Computed values

Task: estimate the rev-vdW-DF2 result for the dissociation of adsorbed OH into adsorbed H and O on Hf/N-terminated HfN(100) (remark: the barrier may be too low, as DFT didn't follow the whole path).
Answer: O-H distance in the transition state (breaking bond) 1.50 Å, magnitude of the transition state's imaginary frequency (rigid slab) 286 cm-1, net Bader charge on the adsorbate in the transition state -0.71 e and zero-point correction to the forward barrier -0.05 eV

Q: What does rev-vdW-DF2 give for the reaction CH3CH2OH* → CH3CH2O* + H* on Mo(110) precovered with 2.9 (CH3)3CN per nm² (1.75 nm² cell)?
A: The O-H distance in the transition state (breaking bond) is 1.17 Å, the magnitude of the transition state's imaginary frequency (rigid slab) is 1093 cm-1, the net Bader charge on the adsorbate in the transition state is -0.34 e and the zero-point correction to the forward barrier is -0.15 eV.

Q: What does rev-vdW-DF2 give for CH₃OH* dissociation into CH₃O* + H* on the Rh(211) surface at an acac coverage of 1.7 nm⁻² (1.78 nm² cell, acac: acetylacetonate) (remark: the barrier may be too high, as the path starts above the reactants' lowest state)?
A: The O-H distance in the transition state (breaking bond) is 1.37 Å, the magnitude of the transition state's imaginary frequency (rigid slab) is 1189 cm-1, the net Bader charge on the adsorbate in the transition state is -0.22 e and the zero-point correction to the forward barrier is -0.24 eV.

Q: What does rev-vdW-DF2 give for the elementary step H₂O* + * → OH* + H* on Ir(100)?
A: The O-H distance in the transition state (breaking bond) is 1.46 Å, the magnitude of the transition state's imaginary frequency (rigid slab) is 953 cm-1, the net Bader charge on the adsorbate in the transition state is -0.17 e and the zero-point correction to the forward barrier is -0.17 eV.